{"compound": "monoclinic HfO2", "space_group": "P21/c", "system": "Ca on Hf's site next to N on O's site, charge +3, at a 3-fold site of O, C1 symmetry", "method": "PBEsol at r²SCAN's lattice", "remark": "the structure may be metastable in r2SCAN", "average N–O bond length (2 bonds of the defect N, 96-site supercell, single k-point) [Å]": 1.402}
{"compound": "β-silicon nitride", "system": "cadmium on the silicon site (Cd_Si), charge -1, spin 1/2, about Cs symmetry, nucleus: Si with 4 N at 1.73 to 1.74 Å, 3.3 Å from the atom with the most spin, mean of 2 alike", "method": "DFT-HSE06", "N↑ − N↓ in the atom's Voronoi cell [electrons]": -0.001}
{"compound": "amorphous In-Ga mixed oxide with a molar In-to-Ga ratio of 3:1", "system": "O atom (bonded to 3 In and 1 Ga at 1.89 to 2.28 Å), defect-free, quenched sample 5", "method": "r²SCAN with semicore states", "remark": "such values missed their lab check; a learned potential made the glass", "nuclear quadrupole coupling constant C_Q of ¹⁷O [MHz]": 1.66}
{"compound": "reactant complex of the gas-phase ligand exchange RhCl3 + Si(CH3)3(N(CH3)2) → Rh(N(CH3)2)Cl2 + SiCl(CH3)3", "system": "singlet", "method": "ωB97X-D3(BJ)", "remark": "a ground state's spin is unsure", "entropy relative to the separated reactants at 298 K and 1 bar [J/(mol K)]": -220.7}
{"compound": "Si at the Σ5 (001) twist grain boundary in fcc Ir", "system": "substituting for Ir, 2.71 solute atoms per nm²", "method": "PBEsol + Landauer transport", "remark": "the same calculation in r2SCAN missed its lab check on pure metals' clean boundaries; may not be converged", "RA_doped − RA_clean [fΩ m²]": 0.057, "areal resistance [fΩ m²]": 0.658, "mean electron reflection probability [%]": 57.3, "Landauer conductance divided by cross-sectional area [×10¹⁵ S/m²]": 0.8710}
{"compound": "aluminum nitride", "system": "nitrogen–zirconium defect pair (N_i–Zr_Al), in its lowest form at each charge", "method": "DFT-r2SCAN", "remark": "not checked against measurements", "relaxation volume in charge state 0 [Å^3]": 17.8, "slope of the defect formation energy versus biaxial strain in the (001) plane (tensile positive) for charge state 0 [meV/%]": -532, "minimum ∂E_form/∂ε over orientations, uniaxial tension along [100] with lateral relaxation, charge state 0 [meV/%]": -197, "maximum ∂E_form/∂ε over orientations, uniaxial tension along [100] with lateral relaxation, charge state 0 [meV/%]": -186}
{"compound": "the gas-phase dissociation ZrF4(AsH3)⁻ (in loosely held pieces) → ZrF4⁻ + AsH3", "method": "ωB97M-V//ωB97X-D3(BJ)", "remark": "not checked against measurements", "energy change on dissociation at 0 K [eV]": 0.18}
{"compound": "initially clean SrO-terminated tetragonal SrTiO3(001) slab with 0.8 HF per square nanometre adsorbed", "system": "reaction HF(g) → HF(surface, split or whole), 1.21 nm² cell", "method": "RPBE//r²SCAN+rVV10", "remark": "not checked against measurements", "mean energy change of the reaction on going from zero to this coverage [eV]": -1.96}
{"compound": "O vacancy near the interface of SiO2 on Si3N4 (model 2)", "system": "0.6 Å into the amorphous SiO2 from interface 1, at a site bonded to 2 Si", "method": "DFT-HSE06", "remark": "one site in one model", "total spin moment in charge state -1 [μB]": 1, "smallest Si-Si interatomic distance across the vacant site (charge state -1) [Å]": 2.53, "maximum Hirshfeld spin moment on a single atom (Si), charge state -1 [μB]": 0.52}
{"compound": "HfZrO4", "space_group": "Pc", "system": "C on O's site next to interstitial H, on the O site with 2 Hf + 1 Zr neighbours at a mean 2.11 Å, net spin 1 μB at charge 0 and 0 μB at charge -1, in a metastable form at charge -1", "method": "DD-r²SCAN + one-dimensional multiphonon theory with HSE06 coupling", "remark": "one charge is never the lowest (negative U); the host also self-traps holes; from an extrapolated curve; other routes probably dominate; depends on where the coupling is taken; such values missed their lab check badly, and real capture can be far faster", "direct MPE hole capture cross section at 300 K (initial charge -1) [cm²]": 1.2e-22}
{"compound": "rutile GeO2", "space_group": "P42/mnm", "system": "Ir on Ge's site, charge +1, spin 1, about D2h symmetry, nucleus: Ir with 6 O at 1.92 to 1.93 Å, part of the defect and with the most spin", "method": "DFT-HSE06", "remark": "transition-metal guests' couplings missed their lab check; much of the isotropic part may be the PAW potential's error; the PAW potential made test molecules' isotropic parts too large; the orbital term is left out, and may be large; the isotropic part lacks core polarization; in a test radical the isotropic part was over 25% off the all-electron value", "isotropic hyperfine constant a_iso of iridium-193 [MHz]": -80.4}
{"compound": "amorphous In-Ga-Zn oxide (In:Ga:Zn = 3:2:1)", "system": "O atom (bonded to 2 In and 1 Ga; 3.37 Å from the defect) at an O vacancy (charge 0; the missing O was bonded to 1 In, 1 Ga and 2 Zn; nearest metals In at 1.7 Å, Zn at 1.9 Å, Zn at 2.2 Å, Ga at 2.6 Å and In at 3.6 Å)", "method": "HSE06 on r²SCAN geometries", "remark": "such values missed their lab check; a learned potential made the glass; includes a lasting rearrangement of the glass", "nuclear quadrupole coupling constant C_Q of ¹⁷O [MHz]": 3.47}
{"compound": "trigonal Pd2Al3", "space_group": "P-3m1", "system": "isolated [10-10] wire in vacuum, 0.44 nm in diameter,, 7 atoms per repeat, as Al4Pd3", "method": "DFT-r2SCAN", "bond deficit of the ideal cut normalised to the bulk bond count (r_cut = 3.08 Å) [%]": 57, "proportion of under-coordinated atoms in the unrelaxed, as-cut geometry [%]": 100}
{"compound": "pristine Rh(111)", "system": "N atom (bonded to H and 2 C, and to Rh of the surface) of intact adsorbed HNEt2, coverage 1.01 per nm²", "method": "RPBE ΔSCF on r²SCAN+rVV10 geometries", "remark": "not checked against measurements", "core-level N 1s binding-energy shift (relative to N bonded to H and 2 C in gaseous HNEt2, after adding the adsorbate-free surface's work function) [eV]": 0.21}
{"compound": "amorphous In-Ga-Zn oxide (In:Ga:Zn = 2:2:1)", "system": "O atom (neighbours Ga at 1.89 Å (which has 4 O), In at 2.13 Å (5 O), In at 2.27 Å (5 O), In at 2.32 Å (5 O)), defect-free, quenched sample 7, 1 eV broadening, energy scale calibrated to ZnO's measured peak", "method": "r²SCAN with a full core hole", "remark": "such values missed their lab check; a learned potential made the glass", "oxygen K-edge XAS onset (0.25 Mb cross-section threshold) [eV]": 532.02, "centre of gravity of the oxygen K-edge X-ray absorption spectrum over 528–548 eV [eV]": 538.52, "O K-edge XAS peak position (1st of 3 peaks) [eV]": 533.8, "position of the 2nd of 3 oxygen K-edge absorption peaks [eV]": 538.1, "O K-edge XANES peak position (peak 3 of 3) [eV]": 540.1}
{"compound": "amorphous In-Ga-Zn oxide (In:Ga:Zn = 1:1:4)", "system": "O atom (bonded to 2 Ga and 1 Zn; 2.91 Å from the defect) at an O vacancy holding one H (charge +1; as H on metal; the missing O was bonded to 1 Ga and 2 Zn; nearest metals Ga at 1.8 Å, Zn at 2.1 Å, Zn at 2.8 Å, Zn at 3.2 Å and Zn at 3.3 Å)", "method": "DFT-r2SCAN", "remark": "such values missed their lab check; a learned potential made the glass", "nuclear quadrupole coupling constant C_Q of ¹⁷O [MHz]": 4.82, "asymmetry parameter η of the electric field gradient tensor": 0.80}